Simulation summary

formula, space group, case, theory, result
Ga4Ge3Sr2Zn, P-4m2, "neutral native Zn interstitial (Zn_i), supercell size: 40 atoms", rev-vdW-DF2, electronic density of states near the Fermi level (within about 0.4 eV) 0.330 states/eV per atom
LaMn7O12, Im-3, "neutral Mn vacancy (4-fold site), 40-atom cell", r2SCAN, electronic density of states near the Fermi level (within about 0.4 eV) 0.173 states/eV per atom; electron spin polarization in an energy window around EF 99.99 %; total spin magnetic moment of the cell 49 μ_B; largest local magnetic moment (spin contribution) 3.632 μ_B
B4BaPt4, I4/m, "Al substitutional on B (AlB), 1 out of 12", r2SCAN, electronic density of states near the Fermi level (within about 0.4 eV) 0.247 states/eV per atom
tau4-Al3FeSi2, Pbcn, "As substitutional on Si (AsSi), 1 out of 8", TASK, electronic density of states near the Fermi level (within about 0.4 eV) 0.214 states/eV per atom